First-principles data

HSE06 hybrid DFT gives Bi2Ba5O2 [C2/m] a shortest distance between two atoms of 2.493 Å.